Computed values

- rhombohedral ReCl3 in R-3m, No. 166: r2SCAN+rVV10 ΔHf -0.92 eV/atom; vs lab value: formation enthalpy -263.8 kJ/mol (298 K)
- Ruddlesden–Popper La4Co3O10 in P2_1/c, No. 14: DFT-r2SCAN ΔHf -2.73 eV/atom
- YLuO3 in Ia-3, No. 206, randomly mixed alloy: DFT-r2SCAN ΔHf -3.86 eV/atom
- Gd2MoO6 in C2/c: DFT-r2SCAN ΔHf -3.15 eV/atom
- tetragonal Ca2NiO4 in I4/mmm, No. 139: DFT-r2SCAN ΔHf -2.23 eV/atom
- Zr3Nb3Ni16Ge7 in Fm-3m, No. 225, randomly mixed alloy: DFT-r2SCAN ΔHf -0.49 eV/atom
- Ta1.5V1.5B2 in P4/mbm, No. 127, randomly mixed alloy: DFT-r2SCAN ΔHf -0.71 eV/atom
- monoclinic Nb6C5: DFT-r2SCAN ΔHf -0.70 eV/atom
- Nb1.5Bi0.5O5 in C2/c, No. 15, randomly mixed alloy: DFT-r2SCAN ΔHf -2.35 eV/atom
- orthorhombic ordered Sn0.75Ge0.25O2 in Immm, No. 71: DFT-r2SCAN ΔHf -1.82 eV/atom
- orthorhombic PbVO3Cl in Pnma, No. 62: r2SCAN+rVV10 ΔHf -2.14 eV/atom
- ZrV0.75Mn0.25P in Pnma, random alloy: DFT-r2SCAN ΔHf -1.17 eV/atom